{"formula": "cubic aluminum", "sg": "Fm-3m", "case": "pair of substitutional silicon (replacing aluminum) and interstitial oxygen atoms, 108-site cell, d_pair = 3.29 Å, 2 host neighbors in common, CN(O–Al) = 4", "xc": "PBEsol on rescaled r²SCAN geometries", "remark": "not checked against measurements; takes r2SCAN's k-mesh correction, which is too large for this functional; may not be converged with the k-mesh", "binding energy (positive if they attract) [eV]": 0.022}
{"formula": "Au_6 on TiN(111) with the next N plane completely substituted by O", "case": "lowest total energy among the structures sampled, no cluster-surface reaction", "xc": "r²SCAN+rVV10", "remark": "this method missed its lab check; a larger cell may hold a lower, longer shape; rests on an intact structure that is metastable against reacting with the surface; an idealized termination", "binding energy per atom against isolated adatoms (positive if bound) [eV]": 1.78, "energy to detach one atom as an isolated adatom [eV]": 2.09, "energy to split into adsorbed clusters of 4 and 2 atoms [eV]": 2.25, "energy to split into adsorbed clusters of 3 and 3 atoms [eV]": 1.80}
{"formula": "gas-phase reaction IrCl(CO)2 + NH3 → Ir(NH2)(CO)2 + HCl", "xc": "transition-state theory on r²SCAN-D4//PBE0-D3(BJ)", "remark": "not checked against measurements; the saddle lies below the separated products; a lower saddle may have been missed; the barrier from the reactants' complex may be much higher", "log10 of the rate per molecule in s⁻¹ under 100 Pa of the co-reactant (200 °C)": -2.4, "log10 of the rate per molecule in s⁻¹ under 100 Pa of the co-reactant (300 °C)": -1.6, "log10 of the rate per molecule in s⁻¹ under 100 Pa of the co-reactant (400 °C)": -0.9}
{"formula": "aqueous [In(C4H4NO2)(H2O)5]²⁺", "case": "octahedral, singlet, ligand bound by 1 amide N; ligand, in any protonation state: succinimidate", "xc": "B3LYP-D4/C-PCM with no outer waters", "bond length from In to the ligand's amide N [Å]": 2.186, "shortest bond length from In to water [Å]": 2.199, "longest bond length from In to water [Å]": 2.237}
{"formula": "an isolated pair of neutral Nb and Lu atoms", "case": "lowest electronic state found, relative to the separate atoms", "xc": "scalar-relativistic ωB97M-V", "remark": "not checked against measurements", "interaction energy (1.4 Å apart) [eV]": 31.82, "interaction energy (1.5 Å apart) [eV]": 19.17, "interaction energy (1.6 Å apart) [eV]": 11.15, "interaction energy (1.8 Å apart) [eV]": 3.182, "interaction energy (2 Å apart) [eV]": 0.162, "interaction energy (2.2 Å apart) [eV]": -0.913}
{"formula": "O vacancy occupied by two H in amorphous In-Ga-Zn oxide with In:Ga:Zn = 1:4:1", "case": "averaged over sites", "xc": "HSE06 (relaxed in HSE06)", "remark": "a learned potential made the glass; not checked against measurements; the RPA puts such levels lower in energy", "transition level below conduction band (+2/0) [eV]": -0.15, "transition level below conduction band (+2/0, after any downhill hop at each charge) [eV]": -0.08}
{"formula": "the gas-phase dissociative ionization e⁻ + Sn(CH2tBu)Cl3 → SnCl3 + CH2tBu⁺ (rearranged) + 2 e⁻", "xc": "B2GP-PLYP-D3(BJ)//ωB97X-D3(BJ)", "remark": "not checked against measurements", "thermochemical threshold energy at 0 K [eV]": 9.36}
{"formula": "cyclo[C(CHCH)CHCHCHCHCH] adsorbed on Mo(321)", "xc": "RPBE//rev-vdW-DF2", "remark": "the same calculation in rev-vdW-DF2 missed its lab check", "formation energy (against CH4(g) and H2(g)) [eV]": 8.43}
{"formula": "bare, unpassivated (100) MgO", "case": "surface Mg atom (bonded to 5 O, and to Cl of the adsorbate; level with the adsorbate-free surface's top heavy atom; one of 2 alike) beside intact adsorbed AlCl3, 0.71 nm⁻² coverage", "xc": "HSE06 ΔSCF on r²SCAN+rVV10 geometries", "remark": "its lab check passed, but had no case like this", "core-level Mg 2p3/2 binding-energy shift (relative to the substrate's own line) [eV]": 0.82}
{"formula": "β-Ga2O3", "sg": "C2/m", "case": "C on O's site, on the O site with 4 Ga neighbours at a mean 2.01 Å, net spin 1 μB at charge -1 and 0 μB at charge -2, in a metastable form at charge -1", "xc": "DFT-HSE06", "remark": "the host also self-traps holes; such values missed their lab check", "emission width at 0 K (hole capture at charge -2) [eV]": 0.51}
{"formula": "amorphous SiO2 of ordinary density, built by bond switching", "case": "reaction Si-O + NH3 → Si-NH2 + H-O of one molecule with one Si-O bond, at one 1.63 Å bond picked for a low transition state, with the attacked Si bonded to 4 O, and the leaving O to 2 Si at an angle of 131° to the bond", "xc": "PBE0-D3(BJ) on r²SCAN+rVV10 geometries", "remark": "the glass is a bond-switching model", "calculated gap of the cell at Γ (before the molecule comes) [eV]": 8.31, "calculated gap of the cell at Γ (with the molecule beside it, before it reacts) [eV]": 7.80, "calculated gap of the cell at Γ (at the transition state) [eV]": 6.90, "calculated gap of the cell at Γ (in the product) [eV]": 6.59}
{"formula": "a-InGaZnO4 (low density, 5.53 g/cc)", "case": "In atom (bonded to 4 O; 3.54 Å from the defect) at an O vacancy (charge 0; the missing O was bonded to 1 In, 1 Ga and 2 Zn; nearest metals Ga at 1.6 Å, Zn at 1.8 Å, In at 2.2 Å, Zn at 2.6 Å and Ga at 3.5 Å)", "xc": "DFT-r2SCAN", "remark": "not checked against measurements; a learned potential made the glass; with the core hole its sign may differ", "initial-state In 1s binding-energy shift (relative to its element's mean in the defect-free film) [eV]": 0.13, "initial-state In 1s binding-energy shift (relative to the same atom without the defect) [eV]": -0.01}